Computed values

Within r2SCAN meta-GGA, LuIn2GaO6 (space group R3, No. 146) (remark: doubtful) is found to have a reciprocal of the direction-averaged inverse hole effective mass of 4.035 m₀.